With DFT (PBEsol), we obtain for YMn2Ga2 in I4/mmm (remark: not the ground state) a bulk modulus of 99 GPa. With DFT (PBEsol), we obtain for ZrTi2N in Cmmm a bulk modulus of 149 GPa. With PET-OMAD-S (machine-learned potential), we obtain for Ag2Au2Al in C2/m a bulk modulus of 124 GPa. Calculations on PoTeSe4 in P2/m with PET-MAD-S 1.6+D3(BJ) (machine-learned potential) yield a bulk modulus of 29 GPa. Calculations on CaMgAgAuZn in C2221 with MACE-MPA-0 (machine-learned potential) yield a bulk modulus of 49 GPa. Calculations on Y2RuSi in Amm2 with MACE-MPA-0 (machine-learned potential) yield a bulk modulus of 76 GPa. With DFT (PBEsol), we obtain for RbZn4P3 in R-3m a bulk modulus of 57 GPa. Calculations on FrAgCuPo2 in I-4m2 with PET-MAD-S 1.6 (machine-learned potential) (remark: doubtful: it relaxed to a cell whose proportions differ from the given one's by over 8%) yield a bulk modulus of 28 GPa.